Calculated properties

At the optB86b-vdW level, substitutional Re on the Mo site in VMoSb4 in Cm (1/6 substitution) shows a near-Fermi-level density of states (DOS, window half-width ≈ 0.4 eV) of 0.566 states/eV per atom.
At the r2SCAN+D3(BJ) level, CsTeSe3 in P21/c shows an atomic volume of 33.9 Å^3/atom.
At the SOGGA level, substitutional Nb on the vanadium site in HfVF6 in Fm-3m (1/4 substitution) (remark: doubtful: a missing or small moment may come from starting with too little spin, or none) shows a net μ_spin per cell of 5.999 μ_B.
At the SG4 level, substitutional In on the Au site (5-fold site) in La2Au3AgSi4 in P-4m2 (1/12 substitution) (remark: doubtful: it includes the strain energy of another functional's geometry) shows a substitution energy E_sub of 1.49 eV.
According to r²SCAN, a neutral Cu interstitial in Pb4Sn2Se3Te3 in P1 (24-atom cell) has a maximum host-atom displacement of 0.806 Å.
According to MACE-MPA-0 (machine-learned potential), Cr substituting for W in HfWSi in Pnma (1 in 8) has a substitution energy E_sub of 0.09 eV.
At the PET-OMat-S (machine-learned potential) level, a (11-20)-oriented surface of MgZn2O3 in P-3m1 (film 6.0 angstroms in thickness) shows a surface energy γ of 1.51 J/m².
At the PBEsol level, a neutral Ge vacancy defect (site 3 of 3) in Mo2Ge3 in C2/m (30-atom supercell, Mo-rich conditions) shows an energy of formation of 2.77 eV.
At the PBEsol level, substitutional Zn on the Al site (6-fold site) in a sheet of Al2S3 (1/8 substitution) shows a net μ_spin per cell of 1 μ_B and a largest local spin magnetic moment μ_spin of 0.192 μ_B.
According to PBEsol, Al in I4/mmm has a near-Fermi-level density of states (DOS, window half-width ≈ 0.4 eV) of 0.418 states/eV per atom.
According to PET-OMat-S (machine-learned potential), the (001) surface of Al2VO5 in Cmcm (14.3 Å film) has a surface energy γ of 1.02 J/m².
At the HSE06 level, a neutral Pd vacancy defect (site 2 of 4) in Ta2VPd9 in P4/mmm (supercell of 24 atoms) (remark: not the ground state) shows a net μ_spin per cell of 6.984 μ_B and a largest local spin magnetic moment μ_spin of 2.555 μ_B.
Measurements on undoped GaS (P63/mmc) find a band gap of 2.5 eV. At the TASK level, a neutral S vacancy defect (site 3 of 3) in GaS in C2/m (supercell of 36 atoms) shows a computed widest band gap in the vicinity of the Fermi level of 2.042 eV and a computed E_LUMO − E_HOMO of 2.042 eV.
At the r²SCAN level, the (110) surface of AgCu6 in Immm (10.5 Å film) shows a computed bandgap of 0.00 eV.
According to MACE-MPA-0 (machine-learned potential), TiRu2Ni2Al3 in Amm2 has a heat of formation of -0.68 eV per atom.
According to r²SCAN, the (110) surface of Al2CS in I-42d (5.3 Å film) has a computed Eg (direct) of 1.273 eV.
According to r²SCAN, the (100) surface of Cs2MoOCl5 in I4mm (10.7 Å film) has an electron affinity χ of 4.58 eV.
According to rev-vdW-DF2, an ultrathin sheet of tolbachite (CuCl2) in C2/m (layer count 1) has a largest local spin magnetic moment μ_spin of 0.470 μ_B.
At the r²SCAN level, a (010)-oriented surface of Sr3In4Ga2 in C2/m (film 4.9 angstroms in thickness) shows an electron work function of 3.25 eV.
According to HSE06, Rh7Co in Fm-3m (remark: not the ground state) has a near-Fermi-level density of states (DOS, window half-width ≈ 0.4 eV) of 0.729 states/eV per atom, a spin polarization P close to the Fermi level of -1.59 % and a largest local spin magnetic moment μ_spin of 2.535 μ_B.
At the PBEsol level, SrPb2C3O9 in C2 shows an atomic volume of 14.2 Å^3/atom.
At the HSE06 level, a (110)-oriented surface of Hf3Mn2Pd in P4/mmm (film 9.0 angstroms in thickness) (remark: doubtful: it includes the strain energy of another functional's geometry) shows a surface energy γ of 0.81 J/m².
At the HSE06 level, TaRhSi in Pnma (remark: doubtful: the average over energy may be far from the value at the Fermi level itself, and can even change the other way) shows a near-Fermi-level density of states (DOS, window half-width ≈ 0.4 eV) of 0.192 states/eV per atom.
At the HISS level, a (10-11)-oriented surface of Co2AgSn4 in R-3m (film 10.7 angstroms in thickness) shows a near-Fermi-level density of states (DOS, window half-width ≈ 0.2 eV) of 0.470 states/eV per atom.